Bi₄P₂Se₃ (P-3m1) by DFT (LDA) => harmonic mean of the directional hole effective masses 0.294 m0
InTiTe₂ (P4/mmm) by DFT (r2SCAN) => calculated band gap 0.00 eV
Au₄CuBi₄ (I-42m), at 2 GPa by PET-OMat-S (machine-learned potential) => cell volume per atom 24.1 Å³ per atom
Sc4CoPt2Pd (R-3m) by WC => DOS near EF (about ±0.2 eV) 0.617 states/eV per atom